Simulation summary

With r2SCAN+rVV10, we obtain for a surface Mo atom (bonded to 10 Mo, and to O and C of the adsorbate; level with the adsorbate-free surface's top heavy atom; one of 4 alike) beside intact adsorbed dicobalt hexacarbonyl tert-butylacetylene on pristine molybdenum (110) substrate (coverage 0.65 per nm²) (remark: partly dissociated, with a bond stretched by over 18%) a shortest Mo-Mo bond distance of 2.65 Å, a maximum Mo–Mo bond length of 3.16 Å, a surface–adsorbate Mo–O bond length of 2.17 Å and a surface–adsorbate Mo–C bond length of 2.26 Å.